With HSE06-D3(BJ) on r²SCAN+rVV10 geometries, we obtain for a parallel bilayer of MoSe2 on WSe2 midway between AbA BcB and AbA CaC stacking (stacking listed bottom to top, anions in uppercase, layers strained to a common in-plane lattice constant) (remark: not checked against measurements) an electrostatic potential step (vacuum above minus below) of -24.0 mV.